Calculated properties

crystal	symmetry	case	theory	result
orthorhombic Fe6NiCo	Cmmm	-	r2SCAN meta-GGA	density of states within about 0.2 eV of the Fermi level 0.594 states/eV per atom; spin polarisation near the Fermi level -56.27 %; largest spin moment on one atom 2.841 μB
monoclinic Cu2Pt2Zr3Hf5	Cm	4.5 GPa	r2SCAN meta-GGA	density of states within about 0.4 eV of the Fermi level 0.615 states/eV per atom
trigonal Al4In2As5Sb	P3m1	-	DFT (PBEsol)	electron effective mass 0.07 electron masses
triclinic Al3Sc2SiGe	P-1	under biaxial strain of +1.5% in the (001) plane	r2SCAN meta-GGA	longest distance from Ge to its first shell of neighbours 2.943 Å; strain normal to the (001) plane -0.698 %